DFT results

## Y2HfS5 (Pnma)
r2SCAN meta-GGA results
rms displacement of Y along the a axis at 298 K: 0.084 Å
√⟨u_b²⟩ of Y at 298 K: 0.077 Å
Y c-axis RMS displacement at 298 K: 0.081 Å
rms displacement of Hf along the a axis at 298 K: 0.074 Å
√⟨u_b²⟩ of Hf at 298 K: 0.070 Å
Hf c-axis RMS displacement at 298 K: 0.071 Å

## SeTa2 (P4/nmm)
r2SCAN+rVV10 results
Ta c-axis RMS displacement at 298 K: 0.073 Å
298 K rms displacement ⟨u_⊥c²⟩^(1/2) of tantalum atoms: 0.060 Å
Se c-axis RMS displacement at 298 K: 0.085 Å
298 K rms displacement ⟨u_⊥c²⟩^(1/2) of selenium atoms: 0.072 Å

## Al7N8Y (Cm)
r2SCAN meta-GGA results
rms displacement of Y along the a axis at 298 K: 0.067 Å
√⟨u_b²⟩ of Y at 298 K: 0.062 Å
Y c-axis RMS displacement at 298 K: 0.065 Å
rms displacement of Al along the a axis at 298 K: 0.061 Å
√⟨u_b²⟩ of Al at 298 K: 0.059 Å
Al c-axis RMS displacement at 298 K: 0.060 Å

## MnO6SnTe (P-31c)
r2SCAN+U results
Mn c-axis RMS displacement at 298 K: 0.083 Å
298 K rms displacement ⟨u_⊥c²⟩^(1/2) of manganese atoms: 0.085 Å
Sn c-axis RMS displacement at 298 K: 0.082 Å
298 K rms displacement ⟨u_⊥c²⟩^(1/2) of tin atoms: 0.058 Å
Te c-axis RMS displacement at 298 K: 0.066 Å
298 K rms displacement ⟨u_⊥c²⟩^(1/2) of tellurium atoms: 0.055 Å

## Sr2YMoO6 (P21/c)
r2SCAN+U results
rms displacement of Sr along the a axis at 298 K: 0.088 Å
√⟨u_b²⟩ of Sr at 298 K: 0.092 Å
Sr c-axis RMS displacement at 298 K: 0.089 Å
rms displacement of Y along the a axis at 298 K: 0.063 Å
√⟨u_b²⟩ of Y at 298 K: 0.065 Å
Y c-axis RMS displacement at 298 K: 0.064 Å

## CaGa2S2Se2 (Cccm)
r2SCAN meta-GGA results
rms displacement of Se along the a axis at 298 K: 0.096 Å
√⟨u_b²⟩ of Se at 298 K: 0.100 Å
Se c-axis RMS displacement at 298 K: 0.119 Å
rms displacement of S along the a axis at 298 K: 0.101 Å
√⟨u_b²⟩ of S at 298 K: 0.130 Å
S c-axis RMS displacement at 298 K: 0.100 Å

## CaO8Te3 (C2/c)
r2SCAN meta-GGA results
rms displacement of O along the a axis at 298 K: 0.095 Å
√⟨u_b²⟩ of O at 298 K: 0.086 Å
O c-axis RMS displacement at 298 K: 0.087 Å

## Dy2OS2 (P2_1/c)
r2SCAN meta-GGA results
rms displacement of Dy along the a axis at 298 K: 0.076 Å
√⟨u_b²⟩ of Dy at 298 K: 0.074 Å
Dy c-axis RMS displacement at 298 K: 0.075 Å
rms displacement of O along the a axis at 298 K: 0.077 Å
√⟨u_b²⟩ of O at 298 K: 0.077 Å
O c-axis RMS displacement at 298 K: 0.078 Å

## KPrF4 (Pnma)
r2SCAN meta-GGA results
rms displacement of F along the a axis at 298 K: 0.105 Å
√⟨u_b²⟩ of F at 298 K: 0.100 Å
F c-axis RMS displacement at 298 K: 0.105 Å

## AlB2InO6 (R-3)
r2SCAN meta-GGA results
O c-axis RMS displacement at 298 K: 0.076 Å
298 K rms displacement ⟨u_⊥c²⟩^(1/2) of oxygen atoms: 0.062 Å

## Mg3FeSi2O8 (Pmc21)
r2SCAN+U results
rms displacement of Mg along the a axis at 298 K: 0.071 Å
√⟨u_b²⟩ of Mg at 298 K: 0.070 Å
Mg c-axis RMS displacement at 298 K: 0.079 Å
rms displacement of Fe along the a axis at 298 K: 0.071 Å
√⟨u_b²⟩ of Fe at 298 K: 0.074 Å
Fe c-axis RMS displacement at 298 K: 0.067 Å

## Cs2Li3GaO4 (Ibam)
r2SCAN meta-GGA results
rms displacement of Ga along the a axis at 298 K: 0.076 Å
√⟨u_b²⟩ of Ga at 298 K: 0.078 Å
Ga c-axis RMS displacement at 298 K: 0.100 Å
rms displacement of O along the a axis at 298 K: 0.092 Å
√⟨u_b²⟩ of O at 298 K: 0.094 Å
O c-axis RMS displacement at 298 K: 0.117 Å

## PdPtS2 (Pmmm)
r2SCAN meta-GGA results
rms displacement of S along the a axis at 298 K: 0.087 Å
√⟨u_b²⟩ of S at 298 K: 0.081 Å
S c-axis RMS displacement at 298 K: 0.070 Å

## AsDySe (Pnma)
r2SCAN meta-GGA results
rms displacement of Se along the a axis at 298 K: 0.082 Å
√⟨u_b²⟩ of Se at 298 K: 0.072 Å
Se c-axis RMS displacement at 298 K: 0.072 Å

## CuP3Si2 (Cc)
r2SCAN meta-GGA results
rms displacement of P along the a axis at 298 K: 0.075 Å
√⟨u_b²⟩ of P at 298 K: 0.075 Å
P c-axis RMS displacement at 298 K: 0.076 Å

## MnNa2O4Si (Pc)
r2SCAN+U results
rms displacement of Na along the a axis at 298 K: 0.129 Å
√⟨u_b²⟩ of Na at 298 K: 0.118 Å
Na c-axis RMS displacement at 298 K: 0.117 Å
rms displacement of Mn along the a axis at 298 K: 0.099 Å
√⟨u_b²⟩ of Mn at 298 K: 0.092 Å
Mn c-axis RMS displacement at 298 K: 0.098 Å